Calculated properties

rutile-phase TiO$_2$ containing 1 Lu in place of Ti and 1 F in place of O per 8 formula units, most stable configuration found, fully relaxed cell, orthorhombic Imm2
functional: r2SCAN+rVV10
remark: not checked against measurements
mean bond distance around Lu: 2.135 Å
length of the shortest bond to any lutetium atom: 2.102 Å
Lu effective coordination number: 6
Δr$_{max}$(Lu) from the ideal site: 0.07 Å
mean bond distance around Ti: 1.945 Å
length of the shortest bond to any titanium atom: 1.790 Å